Computed values

Crystal  Space group  Case  Theory  Result
TiBH  R-3m  -  r2SCAN  resistivity at 300 K of a square wire 8 nm wide in r2SCAN 29.2 μΩ cm
orthorhombic Ag1 S1  Cmcm  wavelength: 633, thickness: 10  PBE, from the optical spectrum  plasma energy of the free electrons 2.95 eV
cubic rubidium hexaiodotellurate  -  -  r2SCAN+rVV10  hole mass in the heaviest direction 1.20 mₑ; holes' distance to the next band at their edge 0.00 eV; electrons' least distance to the next band, among the states near their edge 1.36 eV; holes' least distance to the next band, among the states near their edge 0.00 eV; distance from the electrons' edge to the other spin's 0.00 eV; distance from the holes' edge to the other spin's 0.00 eV
trigonal B1 I1 O3 Pb2  P321  -  G0W0 with spin-orbit coupling  calculated band gap 4.25 eV
tetragonal La2 N2 Ni1  I4/mmm  -  r2SCAN+rVV10  formation energy -1.30 eV per atom
trigonal Ba3 C1 N2 O2  P-3m1  -  the Bethe-Salpeter equation (on r2SCAN's bands)  binding energy of the lowest singlet exciton by the Bethe-Salpeter equation 0.502 eV; height of the lowest singlet exciton above the lowest triplet 42.8 meV
hexagonal Dy1 Pd2 Sn1  P63/mmc  -  PBEsol, quasi-harmonic to first order  mean linear thermal expansion at 300 K by PBEsol 11.7 10⁻⁶/K; mean linear thermal expansion from 300 to 1000 K by PBEsol 12.0 10⁻⁶/K; mean Grüneisen parameter at 300 K by PBEsol 2.01; thermal pressure coefficient at 300 K by PBEsol 4.19 MPa/K
MgH2  Pa-3  -  r2SCAN+rVV10  net magnetic moment 0.00 μB per atom